r²SCAN molecular dynamics predicts that one impact of a neutral 50 eV Ar atom on clean (110)-oriented molybdenum surface (normal incidence, impact parameters 1.56 and 1.68 Å to two top-layer Mo atoms, slab at 0 K, depth measured from the topmost host atom, positive inward) (remark: one trajectory, not a mean) has an E_kin,proj(t = 0.8 fs) of 50.03 eV, an E_kin,proj(t = 5 fs) of 49.97 eV, an E_kin,proj(t = 9.2 fs) of 49.61 eV, an E_kin,proj(t = 13.4 fs) of 48.45 eV, an E_kin,proj(t = 17.7 fs) of 44.46 eV and an E_kin,proj(t = 22.4 fs) of 33.28 eV.